Within HSE06 hybrid DFT, ZnSc2In (Cmcm) is found to have a volume of 20.7 Å³/atom.